scalar-relativistic r2SCAN predicts that the calcium–manganese neutral-atom pair in isolation (classical trajectories on the repulsive branch of the lowest potential curve found, Ca impinging on stationary Mn, laboratory impact energy) (remark: not checked against measurements) has a nuclear stopping power per unit atomic number density at 173 eV of 256 eV Å², a nuclear stopping power per unit atomic number density at 519 eV of 458 eV Å², a nuclear stopping power per unit atomic number density at 1730 eV of 819 eV Å² and a nuclear stopping power per unit atomic number density at 5189 eV of 1180 eV Å².